formula  symmetry  case  method  carbon-13 contact hyperfine coupling [MHz]  ¹³C anisotropic hyperfine parameter b (A∥ = a + 2b) [MHz]  ∫(ρ↑ − ρ↓) dV over the atom's Voronoi cell [electrons]
diamond (carbon)  -  Mg–B complex (Mg_C–B_C), charge 0, spin 1/2, about Cs symmetry, nucleus: C with 3 C at 1.48 to 1.50 Å and 1 Mg at 1.92 Å, with the most spin  DD-PBE0 on HSE06 geometries  74.8  54.3  0.446
4H-SiC  P63mc  Be on Si's site next to interstitial H, 4H polytype, charge 0, spin 1/2, on the quasi-cubic site of Si, about C1 symmetry, nucleus: C with 4 Si at 1.89 to 1.92 Å, 3.03 Å from the atom with the most spin  PBEsol on HSE06 geometries  3.95  6.00  0.055